Simulation summary

Q: What does MACE-MPA-0 (machine-learned potential) give for Mg2CdZnO4 in I-42m?
A: The arithmetic mean of the Voigt and Reuss shear moduli is 35.35 GPa, the VRH Young's modulus is 95.02 GPa, the C11 is 128.9 GPa, the C12 is 90.27 GPa, the C13 is 89.52 GPa and the C33 is 118.8 GPa.

Task: estimate the PET-OMat-S (machine-learned potential) result for FePt2Ni2 in R3m.
Answer: arithmetic mean of the Voigt and Reuss shear moduli 86.28 GPa, VRH Young's modulus 226.7 GPa, C11 342.3 GPa, C12 147.7 GPa, C13 123.9 GPa and C33 348.9 GPa

Task: estimate the GGA-PBEsol result for AgCuCdSiTe4 in I-4.
Answer: arithmetic mean of the Voigt and Reuss shear moduli 18.84 GPa, VRH Young's modulus 50.46 GPa, C11 69.58 GPa and C12 44.66 GPa

Task: estimate the MACE-MPA-0+D3(BJ) (machine-learned potential) result for CaMgP2Te3Se3 in P1.
Answer: arithmetic mean of the Voigt and Reuss shear moduli 11.01 GPa, VRH Young's modulus 28.29 GPa, frequency of the highest optical mode at Γ in the computed cell 448.1 1/cm, energy relative to the composition-weighted average of CaMgP2Se6 and CaMgP2Te6 in their R3 forms 2.213 meV/atom and VRH Poisson's ratio 0.285

Task: estimate the PET-OMat-S (machine-learned potential) result for BaMnIn3 in Pm-3m.
Answer: arithmetic mean of the Voigt and Reuss shear moduli 29.55 GPa, VRH Young's modulus 73.08 GPa, C11 132.1 GPa, C12 3.32 GPa, C44 16.48 GPa and VRH Poisson's ratio 0.237

Task: estimate the PET-OMat-S (machine-learned potential) result for Cs2UI6 in Fm-3m.
Answer: arithmetic mean of the Voigt and Reuss shear moduli 4.29 GPa, VRH Young's modulus 10.71 GPa, C11 11.62 GPa, C12 4.81 GPa, C44 5.01 GPa and frequency of the highest optical mode at Γ in the computed cell 142.3 1/cm

Q: What does MACE-MPA-0 (machine-learned potential) give for SrLa2Sn2 in P4/mbm?
A: The arithmetic mean of the Voigt and Reuss shear moduli is 18.16 GPa, the VRH Young's modulus is 46.77 GPa, the C11 is 74.69 GPa, the C12 is 18.69 GPa, the C13 is 26.72 GPa and the C33 is 43.66 GPa.

Q: What does HSE06 give for YCuHf2N4 in Cmcm?
A: The arithmetic mean of the Voigt and Reuss shear moduli is 131.1 GPa, the VRH Young's modulus is 325.3 GPa, the VRH Poisson's ratio is 0.241, the longitudinal sound speed in the polycrystalline material is 6.267 km s⁻¹, the transverse wave speed c_T in a polycrystalline solid is 3.661 km s⁻¹ and the Debye temperature from elastic constants is 528.0 K.

Q: What does MACE-MPA-0 (machine-learned potential) give for KAs2 in C2/m?
A: The arithmetic mean of the Voigt and Reuss shear moduli is 9.08 GPa, the VRH Young's modulus is 23.65 GPa, the VRH Poisson's ratio is 0.302, the longitudinal sound speed in the polycrystalline material is 2.993 km s⁻¹, the transverse wave speed c_T in a polycrystalline solid is 1.593 km s⁻¹ and the Debye temperature from elastic constants is 172.0 K.

Task: estimate the PET-OMat-S (machine-learned potential) result for PbCdSnS3 in P3m1.
Answer: arithmetic mean of the Voigt and Reuss shear moduli 20.34 GPa, VRH Young's modulus 54.57 GPa, C11 80.53 GPa, C12 45.17 GPa, C13 45.04 GPa and C33 83.80 GPa

Task: estimate the PET-OMat-S (machine-learned potential) result for Cu2ZnSiSSe3 in Cm.
Answer: arithmetic mean of the Voigt and Reuss shear moduli 30.54 GPa, VRH Young's modulus 79.59 GPa, VRH Poisson's ratio 0.303, longitudinal sound speed in the polycrystalline material 4.710 km s⁻¹, transverse wave speed c_T in a polycrystalline solid 2.504 km s⁻¹ and Debye temperature from elastic constants 302.6 K

Q: What does GGA-PBEsol give for Cu4CoSi2S7 in C2 (remark: not the ground state)?
A: The arithmetic mean of the Voigt and Reuss shear moduli is 38.82 GPa, the VRH Young's modulus is 102.6 GPa, the maximum local spin moment is 1.948 μB, the VRH Poisson's ratio is 0.321, the longitudinal sound speed in the polycrystalline material is 5.954 km s⁻¹ and the transverse wave speed c_T in a polycrystalline solid is 3.057 km s⁻¹.